1. Mo2WTaP4 (Pmm2, #25), B_P center (next to 2 Mo and 4 Ta), 12.5% B: r²SCAN DOS near EF (about ±0.4 eV) 0.351 states/eV per atom
2. TiZrSi4 (Pm, #6): SCAN DOS near EF (about ±0.4 eV) 0.253 states/eV per atom
3. SnPd2Li (Fm-3m, #225): GGA-PBE DOS near EF (about ±0.4 eV) 0.412 states/eV per atom
4. A15 Nb3Si (Pm-3n, #223), neutral Vac_Si center, 32-atom cell: GGA-PBE DOS near EF (about ±0.4 eV) 1.108 states/eV per atom
5. NbTiH4 (R-3m, #166), neutral Vac_Ti center, 24-atom cell: revPBE DOS near EF (about ±0.4 eV) 0.304 states/eV per atom
6. WNbS2Se2 (P-6m2, #187), Te_Se center, 1 in 8: vdW-DF (remark: doubtful) DOS near EF (about ±0.4 eV) 0.436 states/eV per atom
7. W3MoSi8 (P2/m), neutral W-on-Si antisite (site 3 of 4), 24-atom cell: rev-vdW-DF2 DOS near EF (about ±0.4 eV) 0.330 states/eV per atom
8. Zr2HfN3 (P-3m1, #164), neutral Vac_Hf center, 24-atom cell: AM05 (remark: doubtful) DOS near EF (about ±0.4 eV) 0.250 states/eV per atom
9. Ge, neutral O_i center, 32-atom cell: GGA-PBE DOS near EF (about ±0.4 eV) 0.028 states/eV per atom
10. MoTaC2 (P-6m2, #187): GGA-PBEsol DOS near EF (about ±0.4 eV) 0.510 states/eV per atom
11. C49 HfSi2 (Cmcm), neutral Hf vacancy, 30-atom cell: WC DOS near EF (about ±0.4 eV) 0.224 states/eV per atom
12. δ3-MoN, O_N center (site 2 of 2), 1 in 16: r²SCAN DOS near EF (about ±0.4 eV) 0.349 states/eV per atom
13. CaBa3 (P63/mmc, #194): PBE+D4 DOS near EF (about ±0.4 eV) 1.550 states/eV per atom
14. MoReS2Te2 (Imm2), W substituting for Mo, 1 in 4: RPBE DOS near EF (about ±0.4 eV) 0.401 states/eV per atom
15. IrO2 (P42/mnm, #136), Al_Ir center, 1 in 8: GGA-PBEsol DOS near EF (about ±0.4 eV) 0.444 states/eV per atom
16. VWS3Se (P3m1, #156), Bi_V center, 1 in 4: rVV10 DOS near EF (about ±0.4 eV) 0.352 states/eV per atom, near-EF spin polarization 6.75 %, total spin moment ms of the cell 1.894 μ_B, largest local magnetic moment (spin contribution) 0.600 μ_B
17. ZnGeCSe (R3m, #160), Br_Se center, 1 in 7: rev-vdW-DF2 (remark: doubtful) DOS near EF (about ±0.4 eV) 0.122 states/eV per atom
18. Mo2NbS6 (Cm, #8): r2SCAN+rVV10 (remark: doubtful) DOS near EF (about ±0.4 eV) 0.323 states/eV per atom
19. ZrHfGe2S2 (P4mm, #99), Si_Ge center, 25% Si: r²SCAN (remark: doubtful) DOS near EF (about ±0.4 eV) 0.191 states/eV per atom
20. Zr2Hf3N5 (R-3m, #166), neutral H_i center, 30-atom cell: optB88-vdW DOS near EF (about ±0.4 eV) 0.297 states/eV per atom
21. InBTeF4 (F-43m, #216), neutral Vac_In center, 28-atom cell: GGA-PBE (remark: doubtful: the average over energy may be far from the value at the Fermi level itself, and can even change the other way) DOS near EF (about ±0.4 eV) 0.378 states/eV per atom
22. MoNbN2 (Pmm2, #25), C_N center (next to 2 Mo and 4 Nb), 12.5% C: GGA-PBE DOS near EF (about ±0.4 eV) 0.320 states/eV per atom
23. ZrTe2 (P-3m1, #164), Br_Te center, under -0.75% of biaxial strain in the (0001) plane, 1 in 18: LDA DOS near EF (about ±0.4 eV) 0.368 states/eV per atom
24. PtTe (R-3m, #166), Sb_Te center, under +1% of biaxial strain in the (0001) plane, 1 in 14: GGA-PBEsol DOS near EF (about ±0.4 eV) 0.450 states/eV per atom